Computed values

formula; symmetry; functional; result
hexagonal Hf3Ta2Ge3; P6_3/mcm, hexagonal; r2SCAN; calculated band-gap energy 0.00 eV
V7Al45; C2/m; r2SCAN; "first-neighbor distance r(V–Al) 2.51 Å; minimum Al–Al interatomic distance 2.59 Å"
tetragonal Ta4Nb3Pd; P4/mmm, tetragonal; r2SCAN; DOS at the Fermi level 0.94 per eV per atom
tetragonal Sr2Au4In3Bi; P-4m2, tetragonal; r2SCAN; "interband imaginary permittivity ε″ at 3 eV 8.8; interband imaginary permittivity ε″ at 5 eV 6.1"
Hf3Zr3MnBi2; P-62m; r2SCAN; magnitude of the Mn spin magnetic moment with spin-orbit coupling 2.87 μ_B
monoclinic KHf2Te4; C2/m, monoclinic; r2SCAN+rVV10; "small-sphere absorption in water over the 400–700 nm range 15 μm²/μm³; small-sphere absorption in water over the 700–1350 nm range 5.4 μm²/μm³"
tetragonal Sr6AgAl; I4/mmm, tetragonal; r2SCAN; "average Bader volume of Sr 39.8 Å³; average Bader volume of Ag 47.8 Å³; average Bader volume of Al 56.1 Å³"
rhombohedral HfP2Se6; R3, rhombohedral; r2SCAN+rVV10; "stiffness coefficient c11 58.6 GPa; stiffness coefficient c12 17.8 GPa; stiffness coefficient c13 2.1 GPa; stiffness coefficient c33 26.6 GPa; stiffness coefficient c44 7.9 GPa; stiffness coefficient c14 -0.4 GPa"
Pd4Cu4Au3; Immm; r2SCAN; "interband imaginary permittivity ε″ at 3 eV 9.6; interband imaginary permittivity ε″ at 5 eV 5.2"
monoclinic VH2P3O10; P2_1/c, monoclinic; r2SCAN+U shifted to the HSE06 gap; "direct absorption onset at α = 1 μm⁻¹ 3.53 eV; calculated absorption onset relative to the band gap 0.15 eV; direct absorption onset at α = 10 μm⁻¹ 5.61 eV; α_direct at λ = 589 nm 0.00 per μm; theoretical maximum power conversion efficiency of a 0.5 μm thick solar cell from direct absorption 0.9 %"
monoclinic CuHgH2F6; P2_1/c, monoclinic; r2SCAN+U; "energy above the convex hull 37 meV atom⁻¹; D_calc 5.21 g cm⁻³; formation energy with SOC -1.674 eV/atom"
Sr2CeS4; Pbam; HSE06; calculated band-gap energy 2.28 eV